Simulation summary

Crystal & Space group & Case & Functional & Remark & Result \\
\hline
TaMo$_2$ & P6$_3$/mmc & - & vdW-DF3-opt1 & - & density of states within about 0.4 eV of the Fermi level 0.996 states/eV per atom \\
CCl3F3Ge & C2/m & +3% uniaxial strain along [100], other dimensions held & G0W0+BSE & doubtful: the step to a band edge, which was taken from another method's bands, may not hold here & energy of the lowest bright exciton 6.243 eV \\
Cs$_3$KF$_4$ & R3m & - & HSE06 hybrid DFT & - & density 4.028 g/cm³; mean distance to the nearest neighbour 2.828 Å; lattice constant a 8.434 Å; lattice constant c 10.32 Å; mean distance from the K site to its 3 nearest neighbours 2.680 Å \\
EuNiSn$_3$ & I4mm & - & DFT (PBEsol) & - & density 8.123 g/cm³; mean distance to the nearest neighbour 2.649 Å; lattice constant a 4.669 Å; lattice constant c 10.63 Å; mean distance from the Sn site to its first shell of neighbours 2.494 Å \\
Mn4AuC2As & P-6m2 & - & DFT (PBEsol) & - & elastic Debye temperature 452.9 K \\
LiAl$_2$NbO$_6$ & R3 & - & MACE-MPA-0 (machine-learned potential) & - & elastic constant C44 61.26 GPa; Poisson's ratio (Hill average) 0.279; longitudinal speed of sound in a polycrystal 7.468 km/s; transverse speed of sound in a polycrystal 4.132 km/s; elastic Debye temperature 639.1 K \\
CaZnBiSb & I4/mmm & +0.5% (100) biaxial strain & r2SCAN meta-GGA & - & lattice constant c 22.11 Å; density 6.676 g/cm³; mean distance to the nearest neighbour 3.012 Å; shortest distance from Sb to its first shell of neighbours 2.775 Å; longest distance from Sb to its first shell of neighbours 2.788 Å; strain normal to the (100) plane -0.314 % \\
BaSrAg$_2$Sb$_2$ & P$\bar{3}$m1 & - & DFT (PBEsol) & - & formation energy -0.8 eV/atom \\
Zr4Rh4SbAs3 & P-43m & -0.75% uniaxial strain along [001] & HSE06 hybrid DFT & - & density 8.223 g/cm³; mean distance to the nearest neighbour 2.630 Å; shortest distance from Sb to its first shell of neighbours 2.673 Å; longest distance from Sb to its first shell of neighbours 2.673 Å; mean transverse strain 0.258 % \\
CdGaAlSe$_2$TeS & P1 & - & GW (G0W0 from r2SCAN) & - & computed smallest direct gap 2.722 eV \\
CoCu & R-3m & at 10 GPa & r2SCAN meta-GGA & - & volume 11 Å³/atom \\
Cd$_2$Zn$_2$STe$_3$ & R3m & - & DFT (PBEsol) & - & bulk modulus 47 GPa \\